Simulation summary

At the ωB97M-V//ωB97X-D3(BJ) level, the gas-phase reaction Si(OCH3)3(CH2CH2CH3) + SiF(OSiH3)3 → SiF(OCH3)2(CH2CH2CH3) + Si(OCH3)(OSiH3)3 (second reactant: a molecular model of a fluoride; surface modeled: silica) (remark: not checked against measurements; part of the path wasn't followed, so the barrier may be higher) shows an activation enthalpy ΔH‡ at 298 K for the singlet pathway from isolated reactants of 50.4 kJ mol⁻¹.
At the DFT (r2SCAN) level, a Si dangling bond (backed by three Si, a centre of the Pb family) with added H near the interface of SiO2/Si(110) interface (d_int = 0.8 Å (in Si, from interface #2)) (remark: one site in one model; a lower structure may be missing; the same calculation in HSE06 missed its lab check) shows an energy released on binding a free H atom, with the defect in charge state 0 both before and after of 3.37 eV, an energy gained on binding a free hydrogen atom when the Fermi level lies at the valence band maximum of silicon of 3.37 eV, a binding energy relative to an isolated H atom with the Fermi level at Si midgap (positive = bound) of 3.37 eV and a binding energy relative to an isolated H atom with the Fermi level at the Si conduction band minimum (positive = bound) of 3.37 eV.
At the HSE06-D3(BJ)//r²SCAN+rVV10 level, the reaction O-H* + O-ZnEt* → (O)2Zn* + C2H6 (later ligand exchange; following O-H* + ZnEt2 → O-ZnEt* + C2H6; the grafted Zn is bonded to one O and two OH of the surface) on hydroxyl-covered α-Al2O3(0001) surface bearing 15.3 bridging OH groups nm⁻² (lateral cell area of 1.37 nm²) (remark: r2SCAN+rVV10 missed its lab check on barriers) shows an activation energy of 1.38 eV and a reverse barrier from the adsorbed products of 1.28 eV.
At the r²SCAN+rVV10 level, the reaction O-H* + AlEt3 → O-AlEt2* + C2H6 (first ligand exchange) on a-Ta2O5 with 4.7 OH/nm² (lateral cell area of 1.27 nm²) (remark: this method missed its lab check on barriers; one patch of a glass that a learned potential made) shows an activation barrier from the adsorbed state of 0.29 eV, a transition state energy with respect to the isolated reactants of -1.71 eV and a reverse barrier from the adsorbed products of 1.05 eV.
At the rev-vdW-DF2//r²SCAN+rVV10 level, the etch step (*Si)GeH2F → *SiF + GeH2(g) (GeH2 leaving) on H-terminated Si(111) (one H per surface Si atom) (1.15 nm² slab model) (remark: r2SCAN+rVV10 missed its lab check on desorption) shows a ΔE for the reaction giving separated products of 1.47 eV.
According to ωB97M-V//ωB97X-D3(BJ), gaseous BCl(OtBu) (name: (tert-butoxo)chloroboron) (remark: not checked against measurements) has a vertical IP of 7.75 eV, an adiabatic ionization energy of 5.93 eV, a vertical first electron affinity of 0.35 eV, an adiabatic electron affinity (AEA) with the anion as a loose complex of fragments of 1.41 eV and a vertical detachment energy of the anion (weakly bound fragments) of 4.44 eV.
According to DD-PBE0 on HSE06 geometries, a complex of C replacing N and Ge replacing Si in β-trisilicon tetranitride (charge 0, spin 1/2, on the N site with 3 Si at a mean 1.73 Å, about Cs symmetry, nucleus: Si with 4 N at 1.72 to 1.75 Å, 3.45 Å from the atom with the most spin, mean of 2 alike) (remark: the isotropic part lacks core polarization) has an A_iso(²⁹Si) of 2.46 MHz and a ²⁹Si anisotropic hyperfine parameter b (with A∥ = a + 2b) of -0.47 MHz.
At the transition-state theory on optB88-vdW//r²SCAN+rVV10 level, H2O adsorbed on a full inhibitor layer of aniline (bound by aniline + OH* → C6H6N* + H2O; 3.6 per nm²) on wurtzite CoO(0001) with 5.7 bridging OH per nm² (a model of cobalt's native oxide) (1.40 nm² cell) (remark: r2SCAN+rVV10 missed its lab check on layers' densities and losses; includes a rearrangement of the surface; this method nearly closes the oxide's gap) shows a molecular desorption activation energy from the local Arrhenius slope at 250 °C of 0.72 eV, a log10 k_des (k_des in s⁻¹) for desorption of the intact molecule at 150 °C of 8.4, a log10 k_des (k_des in s⁻¹) for desorption of the intact molecule at 250 °C of 10.1, a log10 k_des (k_des in s⁻¹) for desorption of the intact molecule at 350 °C of 11.2 and a log10 k_des (k_des in s⁻¹) for desorption of the intact molecule at 450 °C of 12.0.
At the LAK on r²SCAN geometries level, Ga-doped Si3Ge (P-4m2, 1.04% of Si sites substituted, 3.8×10²⁰ cm⁻³) (ordered alloy, periodic array of neutral dopants, site beside 2 Si and 2 Ge, at the undoped r2SCAN lattice, site symmetry mm2, no spin-orbit coupling) (remark: not checked against measurements; another form is close in energy, and other methods may prefer it) shows an E_VBM − EF of 0.172 eV and a depth of the Fermi level below the CBM of 1.043 eV.
At the DFT (LDA) level, gadolinium-doped tetragonal ZrO2 (space group P42/nmc) with Gd on 6.25% of its cation sites and compensating vacancies on 1.56% of its O sites (polar-phase (111) in-plane lattice, ε∥ = +3%, this phase in its lowest-energy epitaxial orientation, single quasirandom Zr30Gd2O63 supercell) (remark: not checked against measurements; the tetragonal cell is distorted, and is tetragonal only on average) shows a min(apc, bpc, cpc) of 5.106 Å, an intermediate pseudocubic lattice constant of 5.113 Å and a longest pseudocubic lattice constant of 5.207 Å.
According to DFT (PBEsol), N-doped m-HfO2 (P21/c), 3.12% of anion sites substituted, with 1.56% compensating O vacancies (Hf32O61N2 supercell, zero stress) has a tr(ε^S)/3 (static, relative) of 18.2, a smallest principal static relative permittivity, strain-clamped of 15.4, an intermediate principal static dielectric constant at constant strain of 19.0 and a largest principal static dielectric constant at fixed strain of 20.3.
At the transition-state theory on HSE06-D3(BJ)//r²SCAN+rVV10 level, the ligand transfer O* + NbF5 → O-NbF4* + F*, which hands F to a top Cu atom (originally bonded to 3 O) on adsorbate-free CuO(111) (A = 1.39 nm² per surface cell) (remark: not checked against measurements; a higher saddle may lie on the way; r2SCAN+rVV10 distorts this crystal's cell) shows a log10 of the kinetic constant in s⁻¹ for the adsorbed molecule passing over the barrier at 150 °C of 7.5, a log10 of the kinetic constant in s⁻¹ for the adsorbed molecule passing over the barrier at 250 °C of 8.4 and a log10 of the kinetic constant in s⁻¹ for the adsorbed molecule passing over the barrier at 350 °C of 9.0.